C3MoSi2 (P63mc, No. 186), neutral carbon-site vacancy (next to 3 Mo and 1 Si), 48-atom cell, from the pure elements | SOGGA | energy of formation 0.82 eV
AlCuZn2 (I4/mmm, No. 139), neutral copper-site vacancy, 36-atom cell, from the pure elements | r²SCAN | energy of formation 0.41 eV
P2Pd5Sr2 (P4/mmm, No. 123), neutral palladium-site vacancy (12-fold site), 36-atom cell, from the pure elements | PET-OMAD-S (machine-learned potential) | energy of formation 1.00 eV
Ti2Ni-type Hf2Rh, neutral hafnium-on-rhodium antisite defect, 24-atom cell, Rh-rich | HSE (remark: doubtful: it includes the strain energy of another functional's geometry) | energy of formation 3.67 eV
SiO2 (Pmma), neutral O vacancy (site 1 of 4), 36-atom cell, Si-rich | AM05 (remark: doubtful: it includes the strain energy of another functional's geometry) | energy of formation 1.33 eV
In2Ga4PAs5 (Cm), neutral As vacancy (site 2 of 5), 36-atom cell, from the pure elements | r2SCAN+D3(BJ)-ATM | energy of formation 3.71 eV
In3Ga4AlAs8 (Amm2), neutral Al-on-In antisite (site 3 of 3), 32-atom cell, from the pure elements | r²SCAN | energy of formation -0.39 eV
Cd3SSe4Zn2 (Cm, No. 8), neutral interstitial zinc, 30-atom cell, from the pure elements | HSE (remark: doubtful: it includes the strain energy of another functional's geometry) | energy of formation 2.47 eV
AlB2-type B2U, neutral carbon interstitial defect, 36-atom cell, U-rich | GGA-PBEsol | energy of formation 3.26 eV
Al3Sb3Ti10 (P-62m, No. 189), neutral antimony-site vacancy, 32-atom cell, from the pure elements | GGA-PBEsol | energy of formation 4.05 eV
MoPd4 (R-3m, No. 166), neutral palladium-site vacancy (next to 12 Pd), 35-atom cell, Pd-rich | GGA-PBEsol | energy of formation 1.59 eV
Ca3CuO6Rh (C2/c, No. 15), neutral lithium interstitial defect, 44-atom cell, from the pure elements | GGA-PBEsol | energy of formation -1.27 eV